Simulation summary

DFT (r2SCAN) predicts that Ca7PbO4Po4 [I-42m] has an enthalpy of formation of -2.2 eV/atom.

PBEsol+D3 gives the (001) surface of monoclinic NaSbS2 [C2/c] (8.5 Å film) an electron affinity of 3.9 eV.